Calculated properties

formula  space group  functional  result
Ba8W3Re2O24  R-3m  DFT-r2SCAN  per-atom electron population of the occupied Ba(5p) states 5.9; band center ε_5p − E$_{F}$ of occupied Ba states -11.73 eV; per-atom electron population of the occupied W(5d) states 3.1; band center ε_5d − E$_{F}$ of occupied W states -5.10 eV; per-atom electron population of the occupied Re(5d) states 3.8; band center ε_5d − E$_{F}$ of occupied Re states -7.14 eV
orthorhombic CuGaMgRu  Pmmm  DFT-r2SCAN  per-atom electron population of the occupied Ga(4p) states 2.6; band center ε_4p − E$_{F}$ of occupied Ga states -3.90 eV
tetragonal CuFeMg$_{30}$O$_{32}$  P4/mmm  r²SCAN+U  formation energy -2.92 eV per atom
orthorhombic In$_{3}$Se  Imm2  r²SCAN+rVV10  imaginary part of the interband dielectric function at 0.5 eV 17; imaginary part of the interband dielectric function at 0.75 eV 29; imaginary part of the interband dielectric function at 1 eV 27; imaginary part of the interband dielectric function at 1.25 eV 21; imaginary part of the interband dielectric function at 1.5 eV 19; imaginary part of the interband dielectric function at 2 eV 23
rhombohedral HfNa$_{2}$O$_{6}$W  R$\bar{3}$  DFT-r2SCAN  ⟨q$_{Bader}$⟩(Na) 0.89 e; ⟨q$_{Bader}$⟩(Hf) 2.73 e; ⟨q$_{Bader}$⟩(W) 3.20 e; ⟨q$_{Bader}$⟩(O) -1.29 e
rhombohedral Au$_{4}$Ca$_{2}$SrY  R$\bar{3}$m  DFT-r2SCAN  per-atom electron population of the occupied Y(4d) states 2.4; band center ε_4d − E$_{F}$ of occupied Y states -2.45 eV; per-atom electron population of the occupied Au(5d) states 9.8; band center ε_5d − E$_{F}$ of occupied Au states -4.80 eV
tetragonal Ge$_{3}$Ta$_{5}$  I4/mcm  DFT-r2SCAN  unscreened Drude plasma frequency ħω_p 4.03 eV; minimum principal-axis bare plasma energy ħω_p,min 3.89 eV; lowest plasmon energy 21.12 eV; solar absorptance at zero transmittance 44 %; T$_{vis}$ of a 10 nm film 25 %; spectral extent of optical hyperbolicity 0.00 eV
hexagonal Fe$_{3}$GeTa$_{2}$  P6$_{3}$/mmc  DFT-r2SCAN  DOS at the Fermi level (SOC included) 0.88 per eV per atom
hexagonal Pd$_{2}$ScZn$_{3}$  P6/mmm  DFT-r2SCAN  spectral position of the reflectivity minimum 530 nm; reflectance at the dip 42 %
tetragonal GaHfPd$_{6}$  P4/mmm  DFT-r2SCAN  ρ 12.1 g/cm3
Ca2ZnGa  Amm2  DFT-r2SCAN  per-atom electron population of the occupied Zn(3d) states 10; band center ε_3d − E$_{F}$ of occupied Zn states -7.19 eV; per-atom electron population of the occupied Ga(4s) states 1.7; band center ε_4s − E$_{F}$ of occupied Ga states -5.88 eV; per-atom electron population of the occupied Ga(4p) states 3.4; band center ε_4p − E$_{F}$ of occupied Ga states -1.48 eV
cubic F$_{6}$Fr$_{2}$NaYb  Fm$\bar{3}$m  DFT-r2SCAN  per-atom electron population of the occupied Yb(5d) states 1.1; ytterbium 5d band centre (filled states only, valence band top at zero) -3.70 eV; per-atom electron population of the occupied Yb(4f) states 13; ytterbium 4f band centre (filled states only, valence band top at zero) -1.09 eV; per-atom electron population of the occupied F(2p) states 5.7; fluorine 2p band centre (filled states only, valence band top at zero) -2.63 eV